Task: estimate the B2GP-PLYP-D3(BJ)//ωB97X-D3(BJ) result for the gas-phase dissociative ionization e⁻ + TiH(NHMe)3 → Ti(NHMe)3⁺ + H + 2 e⁻ (remark: not checked against measurements).
Answer: thermochemical onset at 0 K 8.41 eV

Q: What does GGA-PBEsol give for the perovskite modification of CaHfO₃ ((110) film at +2% biaxial strain, space group Pnma, pseudocubic axes a ≤ b, single domain at 0 K and fixed strain) (remark: not checked against measurements)?
A: The average total (electronic + ionic) dielectric constant is 37.5, the out-of-plane static κ is 26.5, the εa(0) is 26.0, the static permittivity εb is 26.0 and the c-axis static dielectric constant is 60.6.

Task: estimate the r²SCAN result for the Σ5 (430)/(100)[001] asymmetric tilt grain boundary in CsCl-type NiAl.
Answer: largest cavity radius, center to nearest nucleus 2.10 angstrom

Q: What does ωB97M-V//ωB97X-D3(BJ) give for the gas-phase dissociative ionization e⁻ + GeH3(vinyl) → GeH3⁺ + C2H3 + 2 e⁻ (remark: not checked against measurements)?
A: The thermochemical onset at 0 K is 11.52 eV.

Q: What does rev-vdW-DF2 give for cleavage of hydrogen from surface-bound CHOH, with COH and H both staying adsorbed, on C54-TiSi₂(111) terminated by silicon?
A: The carbon-hydrogen distance in the activated complex (bond being broken) is 1.70 angstrom, the abs(ν_imag) at the TS, rigid slab is 828 1/cm, the q_Bader(ads) at the TS is -1.17 e and the zero-point energy correction to the forward activation energy is -0.15 eV.

Q: What does rev-vdW-DF2//r²SCAN+rVV10 give for the reaction Ga* + 3 F* → Ga vacancy + GaF3(g) at a top Ga atom (originally bonded to 5 F) on GaF₃ (amorphous) (1.39 nm² cell) (remark: not checked against measurements; one site of one small amorphous model)?
A: The desorption energy of the volatile etch product is 2.46 eV.

Q: What does rev-vdW-DF2 give for CH₃NCH₂* -> CH₃NCH* + H* on IrSi(011) with Si termination, in the b < a < c setting?
A: The carbon-hydrogen distance in the activated complex (bond being broken) is 1.57 angstrom, the abs(ν_imag) at the TS, rigid slab is 605 1/cm, the q_Bader(ads) at the TS is -0.67 e and the zero-point energy correction to the forward activation energy is -0.12 eV.

Q: What does PBEsol + Landauer transport give for bcc-Mo(110)/TaN/bcc-Mo(110) with a roughly 15 Å melt-quenched TaN layer (the lowest in energy of 3 small samples, listed from the bottom up, close-packed rows parallel) (remark: the same calculation in r2SCAN missed its lab check on sharp joins of pure metals; a learned potential made the glass)?
A: The RA product is 5.24 fΩ m², the mean reflection coefficient for electrons is 86.2 % and the Landauer–Büttiker conductance per unit area is 0.1646 ×10¹⁵ S/m².

Task: estimate the RPBE on rescaled r²SCAN geometries result for S trapped at a vacancy of Al in Al3Sc [Pm-3m] (remark: not checked against measurements).
Answer: log₁₀ cv for 50% S trapping at 100 °C (cv in vacancies per host atom) -37.5, log₁₀ cv for 50% S trapping at 400 °C (cv in vacancies per host atom) -20.9 and log₁₀ cv for 50% S trapping at 800 °C (cv in vacancies per host atom) -13.3

Task: estimate the ωB97M-V//ωB97X-D3(BJ) result for the gas-phase dissociation WCl5(OiPr)⁻ → WCl5 + OiPr⁻ (remark: not checked against measurements; far from the other functionals).
Answer: 0 K dissociation energy 5.00 eV

Task: estimate the transition-state theory on rev-vdW-DF2//r²SCAN+rVV10 result for the reaction O-H* + MoOF4 → O-MoOF3* + HF on OH-terminated amorphous HfO₂ (6.7 OH nm⁻²) (1.19 nm² cell, gas at 10 Pa) (remark: this method missed its lab check on sticking probabilities; one patch of a glass that a learned potential made; the products lie above the transition state; the saddle covers only part of the step).
Answer: log10 of the reactive sticking coefficient at 250 °C 0.0

Q: What does r²SCAN-D4//ωB97X-D3(BJ) give for the gas-phase dissociative electron attachment e⁻ + W(NtBu)2(NMe2) → W(NtBu)(NMe2) + NtBu⁻ (remark: not checked against measurements; a ground state's spin is unsure)?
A: The thermochemical onset at 0 K is 5.44 eV.

Task: estimate the LAK on r²SCAN geometries result for an O atom (bonded to 4 In at 2.18 to 2.32 Å) in amorphous In-Ga-Zn oxide (In:Ga:Zn = 3:1:1) (defect-free, quenched sample 2) (remark: such values missed their lab check; a learned potential made the glass).
Answer: electric quadrupole coupling constant C_Q of the O-17 nucleus -1.61 MHz

Task: estimate the PBEsol ΔSCF on r²SCAN+rVV10 geometries result for a surface Zr atom (bonded to 6 O, and to O of the adsorbate; 1.7 Å below the adsorbate-free surface's top heavy atom) beside intact adsorbed iPrOH on monoclinic ZrO₂(-111) hydroxylated to 4.5 bridged OH groups/nm² (coverage 0.75 per nm²) (remark: its lab check passed, but had no case like this; its calibration, in a metal, may not carry over; a bond of the surface opens; less sure for a transition metal in a compound).
Answer: Zr 3d5/2 core-level binding energy (CLBE, from the surface's pre-adsorption vacuum level, aligned to one measured peak) 185.83 eV

Task: estimate the r²SCAN+rVV10//rev-vdW-DF2 result for Mo((CH3)3CN)2(CH3NCH2)(N(CH3)2) adsorbed on Mo(110) precovered with 24.0 B per nm² (1.75 nm² cell) (remark: the same calculation in rev-vdW-DF2 missed its lab check on clean surfaces; the search may have missed a lower arrangement of the layer).
Answer: energy of formation from Mo(s), CH₄(g), NH₃(g) and H₂(g) 8.37 eV and adsorption energy penalty vs. the clean surface (positive = weaker binding) 1.80 eV

Task: estimate the optB88-vdW//rev-vdW-DF2 result for adsorbed TaI on ε-TaN(10-11) (N termination) (remark: the same calculation in rev-vdW-DF2 missed its lab check).
Answer: formation energy relative to Ta(s), HI(g) and H₂(g) -1.45 eV

Task: estimate the r²SCAN on r²SCAN+rVV10 geometries result for reacted SiH3Cl (split into SiH3 (on Co and Si) and Cl (on Co and Si)) on CoSi₂(111) (bare, Si-Co-Si termination) (coverage 0.91 per nm²) (remark: other products may be lower).
Answer: work function after adsorption 4.92 eV

Task: estimate the r²SCAN+rVV10 result for Ca/Hf co-doped zinc-blende Al₀.₇₅Sc₀.₂₅N (2.08% Ca and 2.08% Hf, as fractions of cation sites) (stress-free, one quasi-random Al34Sc12HfCaN48 cell) (remark: not checked against measurements).
Answer: relative energy (wurtzite phase = 0) 115.8 meV per formula unit

Q: What does HSE give for N substituting for O in ZnO (net spin 2 μB at charge +3 and 1 μB at charge +2) (remark: one charge is never the lowest (negative U); such values missed their lab check)?
A: The lattice relaxation energy in charge state +3, starting from the relaxed structure of charge state +2 is 1.18 eV, the SHR in charge state +3, from the geometry of charge state +2 is 40, the effective vibrational energy ħΩ of the charge +3 state along the +3/+2 configuration coordinate is 26 meV, the lattice relaxation energy in charge state +2, starting from the relaxed structure of charge state +3 is 1.36 eV, the SHR in charge state +2, from the geometry of charge state +3 is 43 and the effective vibrational energy ħΩ of the charge +2 state along the +3/+2 configuration coordinate is 29 meV.

Q: What does detailed balance with unit sticking on optB88-vdW//rev-vdW-DF2 give for MoOCl adsorbed on Si-terminated t-MoSi₂(112) (remark: the same calculation in rev-vdW-DF2 missed its lab check on binding energies)?
A: The log10(kd/s⁻¹) for desorption at 200 °C is -39.9, the log10(kd/s⁻¹) for desorption at 300 °C is -29.7 and the log10(kd/s⁻¹) for desorption at 400 °C is -22.6.

Q: What does LC-ωPBE-D3(BJ)/SMD//B3LYP-D4 give for the aqueous cleavage of the Sn-O bond of Sn(OH)3-OSn(OH)2CH3 (a cluster model of a tin-oxo resist) by HF with H3O⁺ (3 further explicit waters, etchant at 1 mol/L, its parts already together, a path on which the metal first binds the new group) (remark: this method missed its lab check; includes the metal's uptake of water; the metal may hold too few waters; forms with a further bridge, which can be much lower, were left out)?
A: The ΔGPC relative to isolated reactants (T = 25 °C) is -75.2 kJ mol⁻¹.

Task: estimate the DD-PBE0 result for interstitial H in loosely packed, low-density amorphous InGaZnO₄ (5.53 g/cm³) (168-atom sample no. 5) (remark: a learned potential made the glass; the activation energy is too high, to judge by measurements).
Answer: migration energy for long-range transport measured from the global-minimum site, charge state +1 1.58 eV

Q: What does harmonic transition-state theory on optB88-vdW//rev-vdW-DF2 give for the dissociation of adsorbed BHCl₂ into adsorbed BCl₂ and H on Ir(111) (remark: the same calculation in rev-vdW-DF2 missed its lab check on barriers; the saddle is mainly another motion than the bond's breaking)?
A: The log10(kf/s⁻¹) at 200 °C is 10.9, the log10(kf/s⁻¹) at 300 °C is 11.3, the log10(kf/s⁻¹) at 400 °C is 11.6, the log10 of the backward rate constant in site⁻¹ s⁻¹ at 300 °C and unit coverages is 4.6 and the base-10 logarithm of the reactive sticking coefficient at 300 °C is 0.0.

Task: estimate the RPBE at r²SCAN's lattice result for Ti substituting for Hf adjacent to a H interstitial defect in zircon-type HfSiO₄ (charge +1, C1 symmetry, local vibrational mode: the 2nd highest of 4, a bend or wag of H across its bond to O) (remark: may lie within the host's longitudinal optical band).
Answer: harm. freq. 1156 1/cm